We ran hybrid DFT (HSE06) on tetragonal Al2S2Te (No. 109) and found that its theoretical band gap is 3.52 eV.

We ran DFT (r2SCAN) on orthorhombic B24LaY3 (No. 47) and found that its resistivity times mean free path along worst axis is 17.6 ×10⁻¹⁶ Ω m².

We ran DFT (r2SCAN) on Y5RhZn4 (P4/mmm) and found that its nearest neighbours (Y–Rh) is 2.99 Å and its nearest neighbours (Y–Zn) is 3.06 Å.

When hexagonal GaHfMn (No. 194) is calculated with DFT (r2SCAN), the formation energy is -0.40 eV/atom.

We ran DFT (r2SCAN) on monoclinic BaF5Ga (No. 15) and found that its nearest neighbours (Ga–F) is 1.83 Å and its nearest neighbours (Ba–F) is 2.55 Å.

When cubic AuPd (No. 221) is calculated with DFT (r2SCAN), the electrons per atom (filled shells, Pd 4d) is 9.4, the band centre from the Fermi level (filled shells, Pd 4d) is -1.96 eV, the electrons per atom (filled shells, Au 5d) is 9.7 and the band centre from the Fermi level (filled shells, Au 5d) is -3.67 eV.

We ran DFT (r2SCAN) on Pt2SnSi (Pmmn) and found that its electrons per atom (filled shells, Pt 5d) is 9.0, its band centre from the Fermi level (filled shells, Pt 5d) is -4.36 eV, its electrons per atom (filled shells, Sn 5s) is 1.5, its band centre from the Fermi level (filled shells, Sn 5s) is -7.73 eV, its electrons per atom (filled shells, Sn 5p) is 2.5 and its band centre from the Fermi level (filled shells, Sn 5p) is -4.06 eV.

We ran DFT (r2SCAN) on tetragonal AlCo2Y5 (No. 140) and found that its log moment slope with log volume is 1.49 and its hydrostatic bulk modulus is 56.4 GPa.